Simulation summary

MoOF4 adsorbed on a full inhibitor layer of (dimethylamino)trimethylsilane (bound by SiMe3(NMe2) + H* → SiC3H9* + C2H7N; 2.8 per nm²) on amorphous SiO₂ with 4.1 OH/nm² (1.45 nm² supercell) was studied in transition-state theory on optB88-vdW//r2SCAN+rVV10 (remark: not checked against measurements; one patch of a glass that a learned potential made; the slab has a lower form; with estimated vibrations), where its log10 of the rate constant of molecular desorption in s⁻¹ (250 °C) equals 11.7 and its log10 of the rate constant of molecular desorption in s⁻¹ (400 °C) equals 12.7.
Within transition-state theory on rev-vdW-DF2//r2SCAN+rVV10, bis(ethylcyclopentadienyl)ruthenium adsorbed on a full inhibitor layer of (dimethylamino)trimethylsilane (bound by SiMe3(NMe2) → SiC5H14N* + ½ H2; 1.9 per nm²) on bare ruthenium(0001) (1.57 nm² supercell) (remark: not checked against measurements; with estimated vibrations) is found to have a log10 of the rate constant of molecular desorption in s⁻¹ (150 °C) of 12.8.